{"formula": "HgCdS2", "sg": "R3m", "case": "on the lattice of HgZnS2", "xc": "r2SCAN", "m_e* [m_0]": 0.09}
{"formula": "zircon LuVO4", "case": "-3% biaxial strain in the (001) plane", "xc": "r2SCAN", "m_e* [m_0]": 1.16}
{"formula": "Mg3Hg2Te5", "sg": "I-4m2", "xc": "PBEsol", "m_e* [m_0]": 0.09}
{"formula": "Gd2Si2O7", "sg": "C2/m", "xc": "HSE12", "m_e* [m_0]": 0.53}
{"formula": "Na2Ga2SeTe3", "sg": "Fmm2", "case": "+1.2% biaxial strain in the (010) plane", "xc": "LDA", "remark": "doubtful: the gap is so narrow that the bands may be inverted", "m_e* [m_0]": 0.23}
{"formula": "Sr3SnHf2O9", "sg": "P4/mmm", "case": "at 1.5 GPa", "xc": "r2SCAN", "m_e* [m_0]": 0.44}
{"formula": "HfSnO4", "sg": "P-4m2", "xc": "r2SCAN", "m_e* [m_0]": 0.31}
{"formula": "Li2Tl2SiS6", "sg": "Cc", "xc": "LDA", "m_e* [m_0]": 0.33}
{"formula": "PbS", "sg": "Cmcm", "xc": "r²SCAN+rVV10", "m_e* [m_0]": 0.25, "lab value": "PbS (Fm-3m): electron mass = 0.1 m_e"}
{"formula": "Cs2SCl4Br2", "sg": "I4/mmm", "xc": "r2SCAN", "m_e* [m_0]": 0.60}
{"formula": "BTe", "sg": "Fmm2", "xc": "r²SCAN+rVV10", "remark": "doubtful", "m_e* [m_0]": 0.36}
{"formula": "Mg2CdZnO4", "sg": "Pm", "xc": "PBEsol", "m_e* [m_0]": 0.24}
{"formula": "In2Ge2O7", "sg": "Fd-3m", "case": "-1.5% biaxial strain in the (111) plane", "xc": "r2SCAN", "m_e* [m_0]": 0.23}
{"formula": "MgNbOsAl", "sg": "F-43m", "xc": "vdW-DF", "m_e* [m_0]": 0.31}
{"formula": "C5H4N2O3Se2", "sg": "P-1", "xc": "mTASK", "m_e* [m_0]": 3.12}
{"formula": "MgHg2Be2Te5", "sg": "R3m", "case": "at 1 GPa", "xc": "r2SCAN", "m_e* [m_0]": 0.12}
{"formula": "NaBiS2", "sg": "R3m", "xc": "HSE06", "m_e* [m_0]": 0.25}
{"formula": "Ga4Al3Sb3As4", "sg": "Imm2", "xc": "BLYP+D3(BJ)", "m_e* [m_0]": 0.04}
{"formula": "Mg2InVO6", "sg": "R3", "xc": "PBEsol", "m_e* [m_0]": 1.08}
{"formula": "MgBeSi2As4", "sg": "I-4", "case": "-3% biaxial strain in the (001) plane, other dimensions held", "xc": "r2SCAN", "remark": "doubtful", "m_e* [m_0]": 0.35}
{"formula": "N", "sg": "P6_3/mmc", "case": "+2% biaxial strain in the (0001) plane", "xc": "GLLB-SC", "remark": "doubtful: the differences between the cells may be largely numerical noise or rounding", "m_e* [m_0]": 2.10}
{"formula": "Tl2PbBr4", "sg": "C2/m", "xc": "r2SCAN", "m_e* [m_0]": 0.30}
{"formula": "CuPN2", "sg": "I-42d", "case": "-0.8% biaxial strain in the (100) plane", "xc": "TASK", "m_e* [m_0]": 0.39}
{"formula": "Li2MnSnSe4", "sg": "I-4", "case": "+1.5% biaxial strain in the (110) plane", "xc": "PBEsol", "m_e* [m_0]": 0.89}